Simulation summary

We ran PBEsol on the RP-type layered perovskite Ca5Zr4O13 (zero stress, Cmc2_1, axes of the ideal Ruddlesden-Popper cell with a ≤ b, single-domain, 0 K, clamped strain) (remark: not checked against measurements) and found that its static relative permittivity along the a axis is 29.2, its static ε_r along b is 29.2 and its zero-frequency relative permittivity for E ∥ c is 30.5.